Simulation summary

PtCoO2 in R-3m, In substituting for Co, 1 in 7 by HSE -> density of electronic states g(E) within roughly 0.4 eV on either side of the Fermi level 0.091 states/eV per atom
CdPb₂S₂Se in P1 by r2SCAN+rVV10 -> volume 26.1 Å3/atom